Simulation summary

Compound & Symmetry & System & Method & Remark & Result \\
\hline
InGa6P2Sb5 & R3m & - & DFT (PBEsol) & - & atomic volume 26.9 Å^3/atom \\
ScFe6Ge6 & P6/mmm & spins alternating (0001) planes & DFT (PBE) & - & net magnetic moment μ 0.00 Bohr magnetons per atom \\
Ac$_{4}$Ge$_{2}$HgLi & R-3m & - & SCAN & doubtful: it includes the strain energy of another functional's geometry & enthalpy of formation -0.49 eV atom⁻¹ \\
ordered Ga$_{0.5}$Al$_{0.5}$P & P3m1 & -2.4% biaxial strain in the (11-20) plane & DFT (PBE) & - & atomic volume 20.2 Å^3/atom \\